1. B2Ti2Zn (Cmmm, orthorhombic): DFT (r2SCAN) L* value 74, CIELAB a* 1, CIE 1976 b* coordinate 0.00, CIE 1976 a,b chroma 1
2. V3Si2 (P4/mbm): DFT (r2SCAN) L* value 77, CIELAB a* 0.00, CIE 1976 b* coordinate 3, CIE 1976 a,b chroma 3
3. DyIrSi (Pnma, orthorhombic): DFT (r2SCAN) L* value 70, CIELAB a* -1, CIE 1976 b* coordinate -1, CIE 1976 a,b chroma 1
4. Ru6Sc5W (Cmmm, orthorhombic): DFT (r2SCAN) L* value 77, CIELAB a* 0.00, CIE 1976 b* coordinate 1, CIE 1976 a,b chroma 1
5. CuGdRu (Imma, orthorhombic): DFT (r2SCAN) L* value 81, CIELAB a* 1, CIE 1976 b* coordinate 2, CIE 1976 a,b chroma 2
6. IrTa7 (Pm-3, cubic): DFT (r2SCAN) L* value 82, CIELAB a* 0.00, CIE 1976 b* coordinate -1, CIE 1976 a,b chroma 1
7. Sr4MgFe3O12 (Im-3m): r2SCAN+U L* value 59, CIELAB a* -1, CIE 1976 b* coordinate -19, CIE 1976 a,b chroma 19
8. SnTi2W (P4/mmm, tetragonal): DFT (r2SCAN) L* value 79, CIELAB a* 1, CIE 1976 b* coordinate 1, CIE 1976 a,b chroma 1